Calculated properties

* ZrO₂ (polar orthorhombic, No. 29) doped with Gd on 12.5% of cation sites and F on 6.25% of anion sites, stress-free, one quasi-random Zr28Gd4O60F4 cell, uniform polarization reversal with oxygen crossing the cation planes, through Pbcm: DFT (r2SCAN) (remark: not checked against measurements) energy barrier for polarization reversal 133.9 meV per formula unit, end-point energy difference of the switching path (final minus initial) at fixed dopant arrangement 4.5 meV per formula unit, switched charge density along c divided by two (Ps) 64.3 μC/cm2
* Mg/Ti co-substituted wurtzite Al₀.₇₅Sc₀.₂₅N with cation-site fractions of 8.33% Mg and 8.33% Ti, stress-free, one quasi-random Al28Sc12Ti4Mg4N48 cell, lowest unconstrained path found for polarization reversal in 48 formula units: DFT (r2SCAN) (remark: not checked against measurements) energy barrier for polarization reversal 54.3 meV per formula unit
* polar orthorhombic (Pca21) ZrO2 with Al on 3.12% of the cation sites and H on 1.56% of the anion sites, stress-free, one quasi-random Zr31AlO63H cell, uniform polarization reversal with the polar and spacer layers swapping roles: HSE06 on r2SCAN+rVV10 geometries (remark: not checked against measurements) energy barrier for polarization reversal 38.2 meV per formula unit
* vacancy-compensated Sr-doped Pca2₁ Hf₀.₅Zr₀.₅O₂, Sr on 3.12% of cation sites and vacancies on 1.56% of O sites, (001) film at +2% biaxial strain, one quasi-random Zr16Hf15SrO63 cell, uniform polarization reversal with oxygen crossing the cation planes, through Pbcm: DFT (LDA) (remark: not checked against measurements) energy barrier for polarization reversal 141.4 meV per formula unit, end-point energy difference of the switching path (final minus initial) at fixed dopant arrangement 0.5 meV per formula unit, switched charge density along c divided by two (Ps) 66.2 μC/cm2